Computed values

With r2SCAN, we obtain for monoclinic nickel gallium antimonide (Ni8Ga2Sb) (No. 12) an antimony 5s occupation number per atom of 1.6, a centroid of the occupied Sb 5s PDOS (E_F = 0) of -11.09 eV, an antimony 5p occupation number per atom of 3.6 and a centroid of the occupied Sb 5p PDOS (E_F = 0) of -5.29 eV.
Calculations on Tl4SnS4 (P21/c) with r2SCAN+rVV10 yield a sulfur 3p occupation number per atom of 4.6 and a band center ε_3p − E_VBM of occupied S states of -2.05 eV.
With r2SCAN, we obtain for Co5Zn2GaB2 (P4/mbm) a gallium 4p occupation number per atom of 2.6, a centroid of the occupied Ga 4p PDOS (E_F = 0) of -4.12 eV, a boron 2p occupation number per atom of 2.8 and a centroid of the occupied B 2p PDOS (E_F = 0) of -4.71 eV.
Calculations on tetragonal rubidium indium hydride (RbInH4) (No. 88) with r2SCAN yield a rubidium 4p occupation number per atom of 6.0, a band center ε_4p − E_VBM of occupied Rb states of -9.51 eV, an indium 5s occupation number per atom of 0.9, a band center ε_5s − E_VBM of occupied In states of -4.75 eV, an indium 5p occupation number per atom of 2.0 and a band center ε_5p − E_VBM of occupied In states of -0.92 eV.
With r2SCAN, we obtain for Pd7AuGa2 (I4/mmm) a gallium 4p occupation number per atom of 1.9 and a centroid of the occupied Ga 4p PDOS (E_F = 0) of -3.51 eV.
With r2SCAN, we obtain for cubic americium sulfide (AmS) (No. 225) an americium 6d occupation number per atom of 1.7, an americium 5f occupation number per atom of 6.8, a centroid of the occupied Am 5f PDOS (E_F = 0) of -0.70 eV, a sulfur 3p occupation number per atom of 4.4 and a centroid of the occupied S 3p PDOS (E_F = 0) of -4.30 eV.
Calculations on monoclinic cobalt gold tantalum selenide (Co2AuTa4Se12) (No. 12) with r2SCAN+rVV10 yield a cobalt 3d occupation number per atom of 7.8, a centroid of the occupied Co 3d PDOS (E_F = 0) of -2.24 eV, a gold 5d occupation number per atom of 9.3, a centroid of the occupied Au 5d PDOS (E_F = 0) of -5.72 eV, a tantalum 5d occupation number per atom of 3.9 and a selenium 4p occupation number per atom of 4.3.
Calculations on VRh3Zn2 (P4/mmm) with r2SCAN yield a vanadium 3d occupation number per atom of 3.7, a centroid of the occupied V 3d PDOS (E_F = 0) of -2.74 eV, a rhodium 4d occupation number per atom of 8.5, a centroid of the occupied Rh 4d PDOS (E_F = 0) of -2.78 eV, a zinc 3d occupation number per atom of 10 and a centroid of the occupied Zn 3d PDOS (E_F = 0) of -7.07 eV.